First-principles data

crystal & system & functional & remark & binding energy of the Ru 3d5/2 photoemission line (zero at the Fermi level, calibrated using one measured line) [eV] & Ru 3d5/2 CLS relative to the substrate component [eV] \\
\hline
Ru(0001)-(2×2) with 0.25 ML of O in hcp sites & surface Ru atom (bonded to 9 Ru, and to Cl of the adsorbate; 1.2 Å below the adsorbate-free surface's top heavy atom; one of 2 alike) beside intact adsorbed HfCl4, coverage 0.99 per nm² & RPBE ΔSCF on r2SCAN+rVV10 geometries & its lab check passed, but had no case like this & 279.71 & -0.28 \\